Calculated properties

compound & system & functional & remark & result \\
\hline
N on O's site in amorphous In-Ga-Zn oxide (In:Ga:Zn = 10:1:1) & mean over 3 sites with 4 In around the replaced O & HSE06 hybrid DFT & a learned potential made the glass; not checked against measurements, and a related check on crystals missed; the sites that gave a value needn't be typical & energy of the oxygen vacancy filling reaction with half a molecule of N2 (defect charge 0 unfilled and -1 filled, Fermi level at the conduction band minimum, negative if favoured) 0.72 eV; energy of the oxygen vacancy filling reaction with half a molecule of N2 (defect charge +2 unfilled and -1 filled, Fermi level at the conduction band minimum, negative if favoured) 0.89 eV \\
nitrogen incorporated in place of oxygen in an amorphous InGaZnO4 network quenched at 3 kelvin per picosecond & at an O site originally bonded to Zn at 1.97 Å, In at 2.10 Å, In at 2.27 Å, In at 2.45 Å & HISS & a learned potential made the glass; not checked against measurements, and a related check on crystals missed; one site in one model & energy of the oxygen vacancy filling reaction with half a molecule of N2 (defect charge 0 unfilled and -1 filled, Fermi level at the conduction band minimum, negative if favoured) -0.26 eV; energy of the oxygen vacancy filling reaction with half a molecule of N2 (defect charge +2 unfilled and -1 filled, Fermi level at the conduction band minimum, negative if favoured) -0.75 eV \\
fluorine substituting for oxygen in amorphous indium gallium zinc oxide (In:Ga:Zn = 1:1:2) & at an O site originally bonded to In at 2.04 Å, Zn at 2.07 Å, Zn at 2.10 Å, In at 2.17 Å & HISS & a learned potential made the glass; not checked against measurements; one site in one model & energy of the oxygen vacancy filling reaction with half a molecule of F2 (defect charge 0 unfilled and +1 filled, Fermi level at the conduction band minimum, negative if favoured) -3.69 eV; energy of the oxygen vacancy filling reaction with half a molecule of F2 (defect charge +2 unfilled and +1 filled, Fermi level at the conduction band minimum, negative if favoured) -5.75 eV \\
fluorine substituting for oxygen in amorphous indium gallium zinc oxide (In:Ga:Zn = 1:1:4) & at an O site originally bonded to Ga at 1.85 Å, Ga at 1.85 Å, Zn at 1.92 Å & HSE06 (relaxed in HSE06) & a learned potential made the glass; not checked against measurements; one site in one model & energy of the oxygen vacancy filling reaction with half a molecule of F2 (defect charge 0 unfilled and +1 filled, Fermi level at the conduction band minimum, negative if favoured) -4.37 eV; energy of the oxygen vacancy filling reaction with half a molecule of F2 (defect charge +2 unfilled and +1 filled, Fermi level at the conduction band minimum, negative if favoured) -4.70 eV \\
nitrogen substituting for oxygen in amorphous indium gallium zinc oxide (In:Ga:Zn = 1:2:1) & at an O site originally bonded to Ga at 1.82 Å, Ga at 1.90 Å, In at 2.20 Å & HISS & a learned potential made the glass; not checked against measurements, and a related check on crystals missed; one site in one model & energy of the oxygen vacancy filling reaction with half a molecule of N2 (defect charge 0 unfilled and -1 filled, Fermi level at the conduction band minimum, negative if favoured) -0.39 eV; energy of the oxygen vacancy filling reaction with half a molecule of N2 (defect charge +2 unfilled and -1 filled, Fermi level at the conduction band minimum, negative if favoured) -1.14 eV \\
N on O's site in amorphous In-Ga oxide (In:Ga = 3:1) & at an O site originally bonded to Ga at 1.93 Å, Ga at 1.93 Å, In at 2.13 Å & HISS & a learned potential made the glass; not checked against measurements, and a related check on crystals missed; one site in one model & energy of the oxygen vacancy filling reaction with half a molecule of N2 (defect charge 0 unfilled and -1 filled, Fermi level at the conduction band minimum, negative if favoured) 0.18 eV; energy of the oxygen vacancy filling reaction with half a molecule of N2 (defect charge +2 unfilled and -1 filled, Fermi level at the conduction band minimum, negative if favoured) 0.86 eV \\
Cl-doped amorphous In-Zn-O (one Cl_O, In:Zn = 2:1) & mean over sites & HISS & a learned potential made the glass; not checked against measurements & energy of the oxygen vacancy filling reaction with half a molecule of Cl2 (defect charge +2 unfilled and +1 filled, Fermi level at the conduction band minimum, negative if favoured) -1.90 eV \\
fluorine substituting for oxygen in amorphous indium gallium zinc oxide (In:Ga:Zn = 1:3:6) & at an O site originally bonded to Ga at 1.93 Å, Zn at 1.96 Å, Zn at 1.99 Å, Zn at 2.05 Å & r2SCAN meta-GGA & a learned potential made the glass; not checked against measurements; one site in one model & energy of the oxygen vacancy filling reaction with half a molecule of F2 (defect charge 0 unfilled and +1 filled, Fermi level at the conduction band minimum, negative if favoured) -4.69 eV; energy of the oxygen vacancy filling reaction with half a molecule of F2 (defect charge +2 unfilled and +1 filled, Fermi level at the conduction band minimum, negative if favoured) -4.06 eV \\
N-doped amorphous In-Zn-O (one N_O, In:Zn = 1:2) & mean over sites & HSE06 (relaxed in HSE06) & a learned potential made the glass; not checked against measurements, and a related check on crystals missed & energy of the oxygen vacancy filling reaction with half a molecule of N2 (defect charge 0 unfilled and -1 filled, Fermi level at the conduction band minimum, negative if favoured) 1.07 eV; energy of the oxygen vacancy filling reaction with half a molecule of N2 (defect charge +2 unfilled and -1 filled, Fermi level at the conduction band minimum, negative if favoured) 1.19 eV \\
fluorine substituting for oxygen in amorphous indium gallium zinc oxide (In:Ga:Zn = 2:1:1) & at an O site originally bonded to Ga at 1.83 Å, Ga at 1.88 Å, In at 2.12 Å & HSE06 hybrid DFT & a learned potential made the glass; not checked against measurements; one site in one model & energy of the oxygen vacancy filling reaction with half a molecule of F2 (defect charge 0 unfilled and +1 filled, Fermi level at the conduction band minimum, negative if favoured) -4.26 eV; energy of the oxygen vacancy filling reaction with half a molecule of F2 (defect charge +2 unfilled and +1 filled, Fermi level at the conduction band minimum, negative if favoured) -3.68 eV \\
N-doped amorphous In-Ga-O (one N_O, In:Ga = 1:2) & at an O site originally bonded to Ga at 1.86 Å, Ga at 1.87 Å, Ga at 2.06 Å & r2SCAN meta-GGA & a learned potential made the glass; not checked against measurements, and a related check on crystals missed; one site in one model & energy of the oxygen vacancy filling reaction with half a molecule of N2 (defect charge 0 unfilled and -1 filled, Fermi level at the conduction band minimum, negative if favoured) -0.14 eV; energy of the oxygen vacancy filling reaction with half a molecule of N2 (defect charge +2 unfilled and -1 filled, Fermi level at the conduction band minimum, negative if favoured) 0.53 eV \\
Cl on O's site in amorphous Ga-Zn oxide (Ga:Zn = 2:1) & at an O site originally bonded to Ga at 1.84 Å, Ga at 1.88 Å, Zn at 1.96 Å & HISS & a learned potential made the glass; not checked against measurements; one site in one model & energy of the oxygen vacancy filling reaction with half a molecule of Cl2 (defect charge 0 unfilled and +1 filled, Fermi level at the conduction band minimum, negative if favoured) -1.26 eV; energy of the oxygen vacancy filling reaction with half a molecule of Cl2 (defect charge +2 unfilled and +1 filled, Fermi level at the conduction band minimum, negative if favoured) -3.20 eV \\
F-doped amorphous In-Ga-O (one F_O, In:Ga = 1:1) & mean over sites & DD-PBE0 & a learned potential made the glass; not checked against measurements; the sites that gave a value needn't be typical & energy of the oxygen vacancy filling reaction with half a molecule of F2 (defect charge 0 unfilled and +1 filled, Fermi level at the conduction band minimum, negative if favoured) -3.95 eV; energy of the oxygen vacancy filling reaction with half a molecule of F2 (defect charge +2 unfilled and +1 filled, Fermi level at the conduction band minimum, negative if favoured) -4.87 eV \\
nitrogen substituting for oxygen in amorphous indium gallium zinc oxide (In:Ga:Zn = 2:1:3) & at an O site originally bonded to Zn at 1.89 Å, In at 2.05 Å, In at 2.12 Å & DD-PBE0 & a learned potential made the glass; not checked against measurements, and a related check on crystals missed; one site in one model & energy of the oxygen vacancy filling reaction with half a molecule of N2 (defect charge 0 unfilled and -1 filled, Fermi level at the conduction band minimum, negative if favoured) 1.13 eV; energy of the oxygen vacancy filling reaction with half a molecule of N2 (defect charge +2 unfilled and -1 filled, Fermi level at the conduction band minimum, negative if favoured) 0.81 eV \\
fluorine substituting for oxygen in amorphous indium gallium zinc oxide (In:Ga:Zn = 1:3:2) & at an O site originally bonded to Ga at 1.87 Å, In at 2.07 Å, In at 2.07 Å & HSE06 (relaxed in HSE06) & a learned potential made the glass; not checked against measurements; one site in one model & energy of the oxygen vacancy filling reaction with half a molecule of F2 (defect charge 0 unfilled and +1 filled, Fermi level at the conduction band minimum, negative if favoured) -3.62 eV; energy of the oxygen vacancy filling reaction with half a molecule of F2 (defect charge +2 unfilled and +1 filled, Fermi level at the conduction band minimum, negative if favoured) -5.24 eV \\
F-doped amorphous In-Ga-O (one F_O, In:Ga = 1:5) & mean over sites & HSE06 (relaxed in HSE06) & a learned potential made the glass; not checked against measurements & energy of the oxygen vacancy filling reaction with half a molecule of F2 (defect charge 0 unfilled and +1 filled, Fermi level at the conduction band minimum, negative if favoured) -4.03 eV; energy of the oxygen vacancy filling reaction with half a molecule of F2 (defect charge +2 unfilled and +1 filled, Fermi level at the conduction band minimum, negative if favoured) -5.02 eV \\
Cl-doped amorphous Ga-Zn-O (one Cl_O, Ga:Zn = 1:2) & at an O site originally bonded to Ga at 1.85 Å, Zn at 1.97 Å, Zn at 2.02 Å, Zn at 2.12 Å & DD-PBE0 & a learned potential made the glass; not checked against measurements; one site in one model & energy of the oxygen vacancy filling reaction with half a molecule of Cl2 (defect charge 0 unfilled and +1 filled, Fermi level at the conduction band minimum, negative if favoured) -1.26 eV; energy of the oxygen vacancy filling reaction with half a molecule of Cl2 (defect charge +2 unfilled and +1 filled, Fermi level at the conduction band minimum, negative if favoured) -2.93 eV \\
Cl-doped amorphous In-Zn-O (one Cl_O, In:Zn = 1:3) & at an O site originally bonded to Zn at 1.95 Å, Zn at 1.98 Å, Zn at 2.01 Å, In at 2.22 Å & r2SCAN meta-GGA & a learned potential made the glass; not checked against measurements; one site in one model & energy of the oxygen vacancy filling reaction with half a molecule of Cl2 (defect charge 0 unfilled and +1 filled, Fermi level at the conduction band minimum, negative if favoured) -2.55 eV; energy of the oxygen vacancy filling reaction with half a molecule of Cl2 (defect charge +2 unfilled and +1 filled, Fermi level at the conduction band minimum, negative if favoured) -3.01 eV \\
fluorine substituting for oxygen in amorphous indium gallium zinc oxide (In:Ga:Zn = 5:1:3) & at an O site originally bonded to Zn at 1.90 Å, Zn at 2.10 Å, In at 2.11 Å, In at 2.15 Å & HSE06 (relaxed in HSE06) & a learned potential made the glass; not checked against measurements; one site in one model & energy of the oxygen vacancy filling reaction with half a molecule of F2 (defect charge +2 unfilled and +1 filled, Fermi level at the conduction band minimum, negative if favoured) -4.48 eV \\
N_O defect in amorphous In2O3 & at an O site originally bonded to In at 2.09 Å, In at 2.14 Å, In at 2.17 Å & DD-PBE0 & a learned potential made the glass; not checked against measurements, and a related check on crystals missed; one site in one model & energy of the oxygen vacancy filling reaction with half a molecule of N2 (defect charge +2 unfilled and -1 filled, Fermi level at the conduction band minimum, negative if favoured) 2.39 eV \\
N-doped amorphous Ga-Zn-O (one N_O, Ga:Zn = 5:1) & at an O site originally bonded to Ga at 1.90 Å, Ga at 1.92 Å, Zn at 2.01 Å, Zn at 2.12 Å & HSE06 hybrid DFT & a learned potential made the glass; not checked against measurements, and a related check on crystals missed; one site in one model & energy of the oxygen vacancy filling reaction with half a molecule of N2 (defect charge 0 unfilled and -1 filled, Fermi level at the conduction band minimum, negative if favoured) -0.74 eV; energy of the oxygen vacancy filling reaction with half a molecule of N2 (defect charge +2 unfilled and -1 filled, Fermi level at the conduction band minimum, negative if favoured) -2.43 eV \\
nitrogen substituting for oxygen in amorphous indium gallium zinc oxide (In:Ga:Zn = 5:1:6) & at an O site originally bonded to Ga at 1.83 Å, Zn at 1.90 Å, In at 2.20 Å & HSE06 (relaxed in HSE06) & a learned potential made the glass; not checked against measurements, and a related check on crystals missed; one site in one model & energy of the oxygen vacancy filling reaction with half a molecule of N2 (defect charge 0 unfilled and -1 filled, Fermi level at the conduction band minimum, negative if favoured) 1.40 eV; energy of the oxygen vacancy filling reaction with half a molecule of N2 (defect charge +2 unfilled and -1 filled, Fermi level at the conduction band minimum, negative if favoured) 2.49 eV \\
nitrogen substituting for oxygen in amorphous indium gallium zinc oxide (In:Ga:Zn = 1:4:1) & at an O site originally bonded to Ga at 1.82 Å, Ga at 1.83 Å, Zn at 2.02 Å & HISS & a learned potential made the glass; not checked against measurements, and a related check on crystals missed; one site in one model & energy of the oxygen vacancy filling reaction with half a molecule of N2 (defect charge 0 unfilled and -1 filled, Fermi level at the conduction band minimum, negative if favoured) -0.71 eV; energy of the oxygen vacancy filling reaction with half a molecule of N2 (defect charge +2 unfilled and -1 filled, Fermi level at the conduction band minimum, negative if favoured) -2.74 eV \\
nitrogen substituting for oxygen in amorphous indium gallium zinc oxide (In:Ga:Zn = 4:1:1) & at an O site originally bonded to In at 2.08 Å, In at 2.12 Å, In at 2.13 Å & HSE06 hybrid DFT & a learned potential made the glass; not checked against measurements, and a related check on crystals missed; one site in one model & energy of the oxygen vacancy filling reaction with half a molecule of N2 (defect charge 0 unfilled and -1 filled, Fermi level at the conduction band minimum, negative if favoured) 1.79 eV; energy of the oxygen vacancy filling reaction with half a molecule of N2 (defect charge +2 unfilled and -1 filled, Fermi level at the conduction band minimum, negative if favoured) 2.21 eV \\